First-principles data

We ran PBEsol on MnP-type platinum silicide (+3% biaxial strain parallel to (100), zero out-of-plane strain) and found that its DOS near EF (about ±0.2 eV) is 0.260 states/eV per atom, its E(ε) − E(0) is 34.36 meV per atom and its mean in-plane stress (negative in compression) is 11.24 GPa.

When B1 indium(III) nitride (+1% strain along [111], no Poisson relaxation) is calculated with LDA, the E(ε) − E(0) is 1.310 meV per atom and the uniaxial stress (tension positive) is 3.491 GPa.

We ran r2SCAN on tetragonal CaLa2AlO [P4/mmm] and found that its intrinsic resistivity at 300 K is 37.6 μΩ cm.

We ran PBEsol+D3(BJ)-ATM on RbTaF6 [Fm-3m] (remark: without LO-TO splitting) and found that its highest optical phonon frequency at Γ is 686 1/cm.

We ran MACE-MPA-0 (machine-learned potential) on RbCu3TeSe [P3m1] and found that its K0 is 18 GPa.

When tetragonal Sr3CaRu4P4 [I4mm] is calculated with PET-OMat-S (machine-learned potential), the K0 is 36 GPa.

When cubic KLaSi2O6 [Fm-3m] is calculated with PBEsol, the cell volume per atom is 9.7 Å3/atom.

We ran PBEsol+D3 on cubic Ba3GeO5 [P-43m] and found that its cell volume per atom is 18.7 Å3/atom.